DFT results

Calculations on tetragonal V-Al compound VAl3 (space group No. 139) (D0₂₂, (001)[110] shear, other stress components relaxed) with RPBE (remark: the same calculation in r2SCAN missed its lab check; in r2SCAN an instability sets in before the peak) yield a theoretical strength in shear τth (first local maximum of the Cauchy stress) of 15.1 GPa.

With r2SCAN, we obtain for a Ga atom (bonded to 4 O at 1.82 to 1.90 Å) in amorphous Ga-Zn oxide (Ga:Zn = 1:2) (defect-free, quenched sample 4) (remark: such values missed their lab check; a learned potential made the glass) a nuclear quadrupole coupling constant C_Q of ⁷¹Ga of 21.3 MHz and a η (EFG) of 0.20.